Simulation summary

Compound; Space group; System; Theory; Remark; Result; lab value
HfSi7C8; P3m1; -; AM05; -; computed energy gap 0.9 eV; -
CaMg3O8; R-3; -; GGA-PBE; -; computed energy gap 3.1 eV; -
ZrGeSi2O8; P2/m; +1% biaxial strain parallel to (100); rigid-ion Morse (force field); -; average volume per atom 10 Å^3/atom; -
NiRbP3O9; R3; -; optB86b-vdW+U; doubtful; hole effective mass m_h* harmonically averaged over directions 6.957 m₀; -
Ti2Ni; Fm-3m; -; GGA-PBEsol; -; "average DOS within approximately ±0.2 eV of the Fermi level 1.770 states/eV per atom; average Fermi velocity 2.032 10⁵ m/s"; -
Cd2Mg2S3Se; Pmm2; -; B3LYP; -; computed energy gap 3.2 eV; -
Co21Nd5B4; P6/mmm; -; GGA-PBE; -; "length of lattice vector a 5.085 Å; lattice parameter c 17.56 Å"; a = 5.099, c = 17.652 Å (298 K)
Ga4CdMgO8; F-43m; -2% biaxial strain parallel to (001); DFT-LDA; -; "total energy per atom referenced to zero strain 4.946 meV atom⁻¹; mean in-plane stress (negative in compression) -3.743 GPa"; -
InS; -; free-standing 2D crystal; GGA-PBEsol; without LO-TO splitting; maximum zone-center phonon frequency (no LO-TO splitting) 296 cm⁻¹; -
Cu3TeS3Cl; R3m; -; PBE+D3(BJ); -; effective mass of electrons 0.36 m₀; -
wurtzite SiGe; P63mc; -; GGA-PBE; -; average volume per atom 22 Å^3/atom; -
rhombohedral In2O3; -; uniaxially strained by +1.5% along [11-20]; GGA-PBEsol; -; "length of lattice vector a 5.515 Å; lattice parameter c 14.48 Å; crystallographic density D_x 7.179 g/cm3; mean distance to the closest neighbouring atom 2.133 Å; smallest first-neighbour distance of oxygen 2.133 Å; maximum first-shell O–neighbour separation r_max 2.274 Å"; "unstrained In2O3 (corundum type, R-3c): density = 7.31 g/cm³ (calculated from cell); unstrained In2O3 (α, corundum, R-3c): a = 5.487, c = 14.51 Å"
Cu3Te2; P4mm; +4.5% biaxial strain parallel to (001); PET-OMat-S (machine-learned potential); -; "total energy per atom referenced to zero strain 19.25 meV atom⁻¹; mean in-plane stress (negative in compression) 3.288 GPa"; -
Mn6CdO8; Fm-3m; -; r²SCAN; -; magnetic moment 1.7 Bohr magnetons per atom; -
GeSi7; P-43m; uniaxially strained by +2% along [111]; MACE-MPA-0 (machine-learned potential); without LO-TO splitting; maximum zone-center phonon frequency (no LO-TO splitting) 406 cm⁻¹; -
Ni2PtCoSi4; Pm; -; SevenNet-l3i5 (machine-learned potential); -; average volume per atom 13 Å^3/atom; -